DFT results

MoPt2-type WPt2 ((001) top surface, current in that plane and perpendicular to [100], single crystal with fully diffuse surfaces) was studied in r2SCAN + a Boltzmann size-effect model (remark: not checked against measurements; its bulk resistivity comes from a calculation that missed its lab check), where its thin-film resistivity at 295 K (5 nm thick) equals 30.0 μΩ cm, its thin-film resistivity at 295 K (10 nm thick) equals 25.2 μΩ cm and its thin-film resistivity at 295 K (20 nm thick) equals 22.8 μΩ cm. orthorhombic Ca2Pt2Cd (#71) (averaged over orientations, single crystal with fully diffuse surfaces) was studied in PBEsol + a Boltzmann size-effect model (remark: not checked against measurements; its bulk resistivity comes from a calculation that missed its lab check), where its thin-film resistivity at 295 K (5 nm thick) equals 25.7 μΩ cm, its thin-film resistivity at 295 K (10 nm thick) equals 18.6 μΩ cm, its thin-film resistivity at 295 K (20 nm thick) equals 14.6 μΩ cm and its thin-film resistivity at 295 K (50 nm thick) equals 12.2 μΩ cm. Within r2SCAN + a Boltzmann size-effect model, orthorhombic CaAg2 (#74) ((011) top surface, current in that plane and perpendicular to [100], single crystal with fully diffuse surfaces) (remark: not checked against measurements; its bulk resistivity comes from a calculation that missed its lab check) is found to have a thin-film resistivity at 295 K (5 nm thick) of 24.2 μΩ cm, a thin-film resistivity at 295 K (10 nm thick) of 17.1 μΩ cm and a thin-film resistivity at 295 K (20 nm thick) of 13.1 μΩ cm.